Compound; Space group; Method; Result
Pd2AsSe; P2_1/c; r2SCAN; "average Bader volume of Pd 16.8 Å³; average Bader volume of As 17.2 Å³; average Bader volume of Se 21.9 Å³"
NaCuGa2Se4; I-4; r2SCAN; "average Bader volume of Na 9.6 Å³; average Bader volume of Cu 16.6 Å³; average Bader volume of Ga 15.1 Å³; average Bader volume of Se 34.2 Å³"
Tl2GaNp3O12; P-1; r²SCAN+U; "average Bader volume of Tl 35.4 Å³; average Bader volume of Ga 6.9 Å³; average Bader volume of Np 14.0 Å³; average Bader volume of O 15.5 Å³"
Mg3Pd2Al; Fd-3m; r2SCAN; "average Bader volume of Mg 7.6 Å³; average Bader volume of Pd 35.6 Å³; average Bader volume of Al 9.6 Å³"
YMgPdPt; F-43m; r2SCAN; "average Bader volume of Y 13.8 Å³; average Bader volume of Mg 6.1 Å³; average Bader volume of Pd 24.9 Å³; average Bader volume of Pt 30.2 Å³"
LiSCN; Pnma; r2SCAN; "average Bader volume of Li 3.7 Å³; average Bader volume of C 10.4 Å³; average Bader volume of N 19.7 Å³; average Bader volume of S 26.6 Å³"
SrMgIn; P4/nmm; r2SCAN; "average Bader volume of Sr 23.9 Å³; average Bader volume of Mg 10.5 Å³; average Bader volume of In 59.1 Å³"
AgCoMnCl6; P-31c; r²SCAN+U; "average Bader volume of Ag 18.0 Å³; average Bader volume of Co 10.5 Å³; average Bader volume of Mn 10.2 Å³; average Bader volume of Cl 26.4 Å³"